First-principles data

Compound  Symmetry  Case  Theory  Remark  ⁶⁹Ga isotropic hyperfine coupling [MHz]  Anisotropic part (A∥ − a_iso)/2 of the ⁶⁹Ga hyperfine interaction [MHz]
wurtzite GaN  P63mc  Ni on Ga's site, charge 0, spin 3/2, about C3v symmetry, nucleus: Ga with 4 N at 1.95 Å, 5.51 Å from the atom with the most spin, mean of 3 alike  r2SCAN on HSE06 geometries  the isotropic part lacks core polarization; in a test radical the isotropic part was over 25% off the all-electron value  -1.28  0.12
InGaZnO4  P2/m  vacancy of Ga, Ga and Zn ordered in rows, charge -2, spin 1/2, about Cs symmetry, nucleus: Ga with 5 O at 1.82 to 2.18 Å, 3.92 Å from the atom with the most spin, mean of 2 alike  DD-PBE0 on HSE06 geometries  this charge is never the stable one; a lower, rearranged state exists; the state is in doubt; the isotropic part lacks core polarization  -5.08  0.74
monoclinic gallia  -  Na_Ga defect, charge -1, spin 1/2, on the Ga site with 6 O at a mean 2.00 Å, about C1 symmetry, nucleus: Ga with 4 O at 1.81 to 1.90 Å, 1.9 Å from the atom with the most spin  r2SCAN on HSE06 geometries  the isotropic part lacks core polarization; in a test radical the isotropic part was over 25% off the all-electron value  -81.6  -1.91